Calculated properties

Mg4ZnSe5 in R3m, No. 160 by HSE -> computed least direct gap 3.05 eV